Simulation summary

When Al3 Rh1 (space group #194) is calculated with HSE (remark: doubtful: it includes the strain energy of another functional's geometry), the formation energy is -0.80 eV per atom.

We ran DFT-LDA on S1 Ta2 (space group #129) (remark: doubtful: it includes the strain energy of another functional's geometry) and found that its formation energy is -0.71 eV per atom.

We ran SOGGA on F1 Mn1 Ra1 Sb1 (space group #129) (remark: not the ground state; doubtful: it includes the strain energy of another functional's geometry) and found that its formation energy is -1.51 eV per atom.

When Hf2 Ir2 La1 (space group #139) is calculated with DFT-LDA (remark: doubtful: it includes the strain energy of another functional's geometry), the formation energy is -0.79 eV per atom.

We ran PBEsol+D3(BJ) on In8 S2 Se1 Te1 (space group #8) (remark: doubtful: it includes the strain energy of another functional's geometry) and found that its formation energy is -0.24 eV per atom.

We ran r²SCAN on Nb1 S5 Te3 V2 W1 (space group #6) (remark: doubtful: it includes the strain energy of another functional's geometry) and found that its formation energy is -0.78 eV per atom.

When Mo1 Nb2 Ni1 (space group #123) is calculated with r2SCAN+rVV10, the formation energy is -0.08 eV per atom.

We ran RPA@r2SCAN on cadmium metagermanate ilmenite and found that its formation energy is -1.67 eV per atom.

When As4 Ga4 In1 P1 (space group #44) is calculated with PET-MAD-S 1.6 (machine-learned potential), the formation energy is -0.43 eV per atom.

We ran HSE on Al4 Co3 Cu1 (space group #10) (remark: doubtful: it includes the strain energy of another functional's geometry) and found that its formation energy is -0.24 eV per atom.

We ran DFT-LDA on Ni1 Sn2 (space group #62) (remark: doubtful: it includes the strain energy of another functional's geometry) and found that its formation energy is -0.19 eV per atom.

When Sc4Ta3NbO16 (space group C2) is calculated with r²SCAN, the formation energy is -3.47 eV per atom.

We ran r2SCAN+D3(BJ)-ATM on Ag3CuIn (space group Pnma) (remark: doubtful: it includes the strain energy of another functional's geometry) and found that its formation energy is 0.01 eV per atom.

When Cl1 F2 Ge1 Rb1 (space group #11) is calculated with vdW-DF-C09 (remark: doubtful: it includes the strain energy of another functional's geometry), the formation energy is -2.26 eV per atom.

When Au2 Cu1 Ni3 Sn6 (space group #164) is calculated with HSE (remark: doubtful: it includes the strain energy of another functional's geometry), the formation energy is -0.21 eV per atom.

We ran DFT-LDA on YIrSi (space group Pnma) (remark: doubtful: it includes the strain energy of another functional's geometry) and found that its formation energy is -1.14 eV per atom.